DFT results

r2SCAN+rVV10 predicts that C9H10HoNO9 (P-1) has an electron effective mass of 18.00 mₑ.
r2SCAN gives Li3Al(BO3)2 (P-1) an electron effective mass of 0.62 mₑ.